r²SCAN run on InGaZnO4 (amorphous, quench rate = 270 K/ps), O atom (bonded to 3 In and 2 Zn; 3.64 Å from the defect) at interstitial H (charge +1; as a hydroxyl; nearest metals Zn at 2.4 Å, Zn at 2.5 Å, Ga at 2.6 Å, In at 2.8 Å and Zn at 2.8 Å) (remark: not checked against measurements; a learned potential made the glass; includes a lasting rearrangement of the glass; without the cell's charged background, about 0.2 eV higher per unit of positive charge; with the core hole its sign may differ) finished: initial-state O 1s binding-energy shift (relative to its element's mean in the defect-free film) = -0.13 eV, initial-state O 1s binding-energy shift (relative to the same atom without the defect) = 0.14 eV
r²SCAN run on a-InGaZnO (In:Ga:Zn = 2:2:1), O atom (bonded to 1 In, 2 Ga and 1 Zn; 3.78 Å from the defect) at interstitial H (charge +1; as a hydroxyl; nearest metals In at 2.4 Å, In at 2.6 Å, Ga at 2.7 Å, In at 3.1 Å and In at 3.3 Å) (remark: not checked against measurements; a learned potential made the glass; includes a lasting rearrangement of the glass; without the cell's charged background, about 0.2 eV higher per unit of positive charge; with the core hole its sign may differ) finished: initial-state O 1s binding-energy shift (relative to its element's mean in the defect-free film) = 0.37 eV, initial-state O 1s binding-energy shift (relative to the same atom without the defect) = 0.15 eV
r²SCAN run on a-InGaZnO (In:Ga:Zn = 2:1:1), O atom (bonded to 2 In and 1 Ga; 3.11 Å from the defect) at interstitial H (charge +1; as a hydroxyl; nearest metals In at 2.5 Å, Ga at 2.7 Å, In at 2.7 Å, In at 2.8 Å and In at 3.1 Å) (remark: not checked against measurements; a learned potential made the glass; without the cell's charged background, about 0.2 eV higher per unit of positive charge; with the core hole its sign may differ) finished: initial-state O 1s binding-energy shift (relative to its element's mean in the defect-free film) = -0.12 eV, initial-state O 1s binding-energy shift (relative to the same atom without the defect) = 0.07 eV